Cd2HgZnSe4 (Amm2) by DFT (LDA) → calculated energy gap 0.00 eV
SrPdTe (strontium palladium telluride) (I4₁md, #109) by rSCAN → calculated energy gap 0.24 eV
RbCsHCl (R3m, #160) by DFT-PBEsol → calculated energy gap 3.13 eV
BaRuAs (P4/nmm), +2% biaxial strain in the (001) plane, other dimensions held by DFT-HSE06 → calculated energy gap 0.00 eV
Zn₂Mg₂STe₃ (Pmm2, #25) by DFT (LDA) → calculated energy gap 1.01 eV
CdInPS (R3m), -1.2% uniaxial strain along [0001] by DFT-r2SCAN → calculated energy gap 1.20 eV
Ga₂AlAs₃ (gallium aluminum arsenide) (I4̄m2, #119), ε_biax = +2% in the (001) plane, all other strains zero by DFT-r2SCAN → calculated energy gap 1.02 eV
rock salt titanium monocarbide (Fm3̄m, #225), ε = +1.5% along [110], all other strain components zero by DFT-PBEsol → calculated energy gap 0.00 eV
intermetallic HfTaIr₄Zn₂ (P4/mmm, #123) by DFT-HSE06 → calculated energy gap 0.00 eV
Ta₄Nb₂C₃ (tantalum niobium carbide) (P31m, #157) by DFT-HSE06 → calculated energy gap 0.00 eV
TlSrClBr₂ (P2₁/m, #11) by evGW@r2SCAN → calculated energy gap 6.00 eV
ordered GaAs₀.₈Sb₀.₂ (I4̄, #82), using the In₅As₄Sb cell parameters by DFT-r2SCAN → calculated energy gap 0.00 eV